| formula | symmetry | system | functional | remark | result |
|---|---|---|---|---|---|
| Sc2InAlN4 | R3m | - | rev-vdW-DF2 | - | mh* (harmonic average over directions) 0.605 mₑ |
| V-Cu compound V₃Cu₂ | I4/mmm | - | PBEsol | - | electronic DOS in a window of about ±0.2 eV centered on the Fermi energy 0.733 states/eV per atom; GH 72.40 GPa; Young's modulus (Voigt–Reuss–Hill average) 192.8 GPa; C11 267.3 GPa; C12 169.8 GPa; C13 135.8 GPa |
| YHf2B6 | P6/mmm | - | PET-OMAD-S (machine-learned potential) | - | formation enthalpy -0.90 eV/atom |
| YRhTe | F-43m | -2.4% biaxial strain in the (111) plane, other dimensions held | r²SCAN | - | theoretical direct gap Eg,dir 0.830 eV |
| FeGeK₂Te₄ | I-42m | -0.5% uniaxial strain along [001] | r²SCAN | - | lowest zone-center optical phonon frequency (negative if imaginary) -310.5 cm-1 |
| Ti-Ru-Al compound Ti₂Ru₃Al | P4/mmm | +2.4% biaxial strain in the (001) plane | r2SCAN+SOC | - | electronic DOS in a window of about ±0.2 eV centered on the Fermi energy 0.446 states/eV per atom; strain energy per atom 22.41 meV atom⁻¹; average in-plane stress (tensile positive) 10.28 GPa |
| cadmium mercury manganese telluride CdHgMn₂Te₄ | P3m1 | - | HSE06 | not the ground state | mass per unit volume 5.674 g/cc; mean nearest-neighbor separation 2.799 Å; cell parameter a 4.594 Å; unit-cell edge length c 14.94 Å; mean Mn-site bond distance (CN = 4) 2.786 Å |
| Cd4STe3 | Amm2 | - | r²SCAN | - | formation enthalpy -0.60 eV/atom |